Simulation summary

* manganese chromite (MnCr2O4) [F-43m], +2% biaxial strain parallel to (001), zero out-of-plane strain: DFT-PBEsol largest local magnetic moment (spin contribution) 3.867 μB, strain energy 10.28 meV atom⁻¹, ⟨σ∥⟩ (tension positive) 7.591 GPa
* InGa2As2Sb [Imm2], +2% biaxial strain parallel to (001), zero out-of-plane strain: DFT-PBE computed energy gap 0.0 eV
* PrBi2O4Br [P4/mmm]: DFT-PBEsol formation enthalpy -2.0 eV/atom
* GeMo2SnTe6 [R3], -0.5% biaxial strain in the (0001) plane: rev-vdW-DF2 volume per atom 29 Å³/atom
* AgLi2CuS2 [P-6m2]: DFT-PBEsol calculated density 4.421 g/cc, average nearest-neighbor distance 2.511 Å, length of lattice vector a 4.057 Å, lattice parameter c 6.572 Å, Ag-site bond length averaged over the 3 nearest neighbours 2.342 Å
* lithium thiogallate (LiGaS2) [P-3m1]: DFT-PBEsol static relative permittivity 21
* YInGa2Al2P6 [Cm]: DFT-PBEsol volume per atom 23 Å³/atom
* W2Mo2S3Te5 [Pm], uniaxial strain ∥ [100]: +1.5%: r²SCAN+D3(BJ) length of lattice vector a 5.922 Å, unit-cell edge length b 3.379 Å, lattice parameter c 13.93 Å, calculated density 7.710 g/cc, average nearest-neighbor distance 2.541 Å, shortest center-to-vertex distance in the W coordination polyhedron 2.399 Å
* ZrNbC2 [P4/mmm]: DFT-PBEsol Debye temperature (elastic) 757.3 K
* RhPt2Pd2Au3 [P2/m]: PET-OMat-S (machine-learned potential) GH 44.55 GPa, polycrystalline Young's modulus (Hill) 123.2 GPa, VRH Poisson's ratio 0.383, longitudinal acoustic velocity (polycrystalline average) 3.754 km s⁻¹, transverse elastic wave velocity in the polycrystal 1.634 km s⁻¹, Debye temperature (elastic) 217.4 K
* W4Se3Te5 [Pm]: PET-OMat-S (machine-learned potential) (remark: doubtful: it includes the strain energy of another functional's geometry) formation enthalpy -0.2 eV/atom
* Te4Se5 [P1], 44% unlike-species pairs, P1 ordering: PBE+D3 (remark: doubtful: it includes the strain energy of another functional's geometry) energy per atom referenced to the P1-ordered phase with 89% unlike pairs 24.96 meV atom⁻¹